* AgO3Ta (space group Pm-3m), on the lattice of KTaO3: GGA-PBEsol bulk modulus 197 GPa
* Cs2H2Te (space group C2/c): GGA-PBEsol bulk modulus 11 GPa